At the RPBE level, Ti substituting for Ru at the Σ7 (321)[-111] symmetric tilt grain boundary in CsCl-type RuAl (one solute atom per 1.00 nm²) (remark: not checked against measurements) shows a minimum segregation energy over all sites, relative to a substitutional site in bulk RuAl (negative if bound) of -0.60 eV.